compound  space group  case  functional  result
MoWSi4  P4/mmm, #123  neutral vacancy on the silicon sublattice (next to 1 Mo, 5 Si and 4 W), supercell size: 24 atoms  r2SCAN  N(E) within ~0.4 eV of EF 0.328 states/eV per atom
AgKCsSbCl6  F-43m, #216  -  revPBE+D3(BJ)  atomic volume 30.7 Å³/atom